With vdW-DF-C09, we obtain for the Zr2TaSi2 (100) surface (P4/mbm) (slab thickness = 17.1 Å) (remark: doubtful: it includes the strain energy of another functional's geometry) a surface energy of 3.04 J/m2. With GFN1-xTB (tight binding), we obtain for a neutral C-on-Si antisite (site 11 of 11) in Ge4Si11C (Cm) (32-atom cell) a density of states within about 0.4 eV of the Fermi level of 0.096 states/eV per atom.